Computed values

Calculations on orthorhombic WCo5 (space group Pmmm) with GGA-PBEsol yield a net magnetization of 0.93 μ_B/atom.
When unstrained MnB2 (AlB2 type, P6/mmm) is measured, the saturation moment per atom is 0.0833 μB (bulk magnetic measurements). With r²SCAN, we obtain for MnB2 (space group P6/mmm) (-1.2% biaxial strain in the (11-20) plane) (remark: not the ground state) a net magnetization of 0.93 μ_B/atom.